Computed values

Q: What does DFT-PBEsol give for Sr2Al7GaS14 (P1)?
A: The max. Γ phonon freq. (computed cell) is 515.9 cm^-1 and the enthalpy of mixing ΔH_mix from the C2/c end members SrGa4S7 and SrAl4S7 is -0.808 meV atom⁻¹.

Q: What does r2SCAN+D3(BJ) give for HfCl2 (R3m)?
A: The max. Γ phonon freq. (computed cell) is 312.4 cm^-1.

Q: What does DFT-r2SCAN give for zinc-blende SnC (F-43m)?
A: The max. Γ phonon freq. (computed cell) is 647.8 cm^-1.

Q: What does r2SCAN+D3(BJ)-ATM give for SrSnO3 (R-3)?
A: The max. Γ phonon freq. (computed cell) is 622.7 cm^-1.

Q: What does DFT-PBEsol give for LiFeF4 (Cmmm) (+1.6% axial strain along [100] at fixed cross-section)?
A: The max. Γ phonon freq. (computed cell) is 516.3 cm^-1, the maximum local spin moment is 3.925 μB, the strain energy E_s is 1.349 meV atom⁻¹ and the uniaxial stress (+ tensile, − compressive) is 2.401 GPa.

Task: estimate the DFT-PBEsol result for ordered In0.625Al0.125Ga0.25N (Cm).
Answer: max. Γ phonon freq. (computed cell) 673.9 cm^-1 and enthalpy of mixing ΔH_mix from the Cm end members In5Al3N8 and In5Ga3N8 1.520 meV atom⁻¹

Task: estimate the DFT-HSE06 result for KTlPbI4 (Cm).
Answer: max. Γ phonon freq. (computed cell) 99.39 cm^-1 and enthalpy of mixing ΔH_mix from the C2/m end members Tl2PbI4 and K2PbI4 -0.147 meV atom⁻¹

Task: estimate the DFT-r2SCAN result for CuHg2GaS4 (I-4).
Answer: max. Γ phonon freq. (computed cell) 338.2 cm^-1

Task: estimate the DFT-r2SCAN result for KRbMg2Bi2 (P4mm).
Answer: max. Γ phonon freq. (computed cell) 251.4 cm^-1 and enthalpy of mixing ΔH_mix from the P4/nmm end members RbMgBi and KMgBi 2.415 meV atom⁻¹

Task: estimate the DFT-PBEsol result for SrHgF4 (P4/mmm).
Answer: max. Γ phonon freq. (computed cell) 358.8 cm^-1

Q: What does MACE-MPA-0+D3(BJ) (machine-learned potential) give for GaAlTeS2 (Cmc21)?
A: The max. Γ phonon freq. (computed cell) is 353.9 cm^-1.

Q: What does DFT-PBEsol give for BaSr3Zn2As2Sb2 (Pm)?
A: The max. Γ phonon freq. (computed cell) is 260.4 cm^-1 and the enthalpy of mixing ΔH_mix from the P21/m end members Ba2ZnAsSb and Sr2ZnAsSb is 4.131 meV atom⁻¹.

Q: What does rVV10 give for IF (Cmcm)?
A: The max. Γ phonon freq. (computed cell) is 413.9 cm^-1.

Task: estimate the DFT-HSE06 result for RuGa3 (P42/mnm).
Answer: max. Γ phonon freq. (computed cell) 315.8 cm^-1

Q: What does DFT (LDA) give for pyrite-type GeO2?
A: The max. Γ phonon freq. (computed cell) is 706.9 cm^-1.

Task: estimate the DFT-HSE06 result for Cd3HgZn2Se6 (Cm).
Answer: max. Γ phonon freq. (computed cell) 210.6 cm^-1